Simulation summary

DFT (r2SCAN) gives BBe$_{2}$CuS$_{4}$ (Pmc2$_{1}$) a static ε$_{r}$ of 7.9.
DFT (r2SCAN) gives Sr$_{18}$NiTi$_{8}$O$_{36}$ (strontium nickel titanium oxide) (Fmmm) a static ε$_{r}$ of 45.2.